Calculated properties

Formula & Symmetry & System & Method & Work function [eV] \\
\hline
AlTc$_3$Mo$_2$W(001) slab & #131 & - & DFT-r2SCAN & 4.5 \\
Li5Al4 & P-3m1 & (01-11) surface & DFT-r2SCAN & 3.1 \\
V$_3$TiC$_4$(01$\bar{1}$8) slab & #166 & - & DFT-r2SCAN & 4.1 \\
MoW(010) slab & #65 & - & DFT-r2SCAN & 4.7 \\